When Cu2 O1 S1 [P-4m2] is calculated with PBE, the electronic density of states near the Fermi level (within about 0.4 eV) is 0.435 states/eV per atom.

We ran r2SCAN on Al1 In1 N2 Ti4 [P-3m1] ((2,2) superlattice) and found that its electronic density of states near the Fermi level (within about 0.4 eV) is 0.451 states/eV per atom.

When Al1 As1 Ga1 N1 [P3m1] is calculated with r2SCAN, the electronic density of states near the Fermi level (within about 0.4 eV) is 0.119 states/eV per atom.

We ran PBEsol on Ge2 Ni1 Pd1 [Pmn2_1] ((2,2) superlattice) and found that its electronic density of states near the Fermi level (within about 0.4 eV) is 0.320 states/eV per atom.

We ran revPBE on As2 Ba1 Ni1 Pd1 [P2_1/m] ((1,1) superlattice) and found that its electronic density of states near the Fermi level (within about 0.4 eV) is 0.655 states/eV per atom.

When Ge4 Ni1 Pd1 Pt2 [Pm] ((2,2) superlattice) is calculated with LDA (remark: doubtful: differences from other cells or methods may come from unequal k-meshes, smearings or other settings), the electronic density of states near the Fermi level (within about 0.4 eV) is 0.291 states/eV per atom.

We ran LDA on alpha-SnO [P4/nmm] and found that its electronic density of states near the Fermi level (within about 0.4 eV) is 0.055 states/eV per atom.

When Cu [Fm-3m] is calculated with PBEsol, the electronic density of states near the Fermi level (within about 0.4 eV) is 0.298 states/eV per atom.

We ran PBEsol on Ni4SiGe3 [Pm] and found that its electronic density of states near the Fermi level (within about 0.4 eV) is 0.304 states/eV per atom.

We ran LDA on Al1 Cu1 Mo1 Ni1 [Pmmm] (remark: doubtful: the average over energy may be far from the value at the Fermi level itself, and can even change the other way) and found that its electronic density of states near the Fermi level (within about 0.4 eV) is 0.958 states/eV per atom.

We ran LDA (VWN) on ordered Hf0.5Zr0.5N [P-6m2] and found that its electronic density of states near the Fermi level (within about 0.4 eV) is 0.250 states/eV per atom.

We ran r2SCAN on NiAgCu2 [I4/mmm] and found that its electronic density of states near the Fermi level (within about 0.4 eV) is 0.496 states/eV per atom.